First-principles data

- Tc2O3Br4 [C2/m]: r²SCAN+rVV10 largest spin moment within a sphere 0.64 μB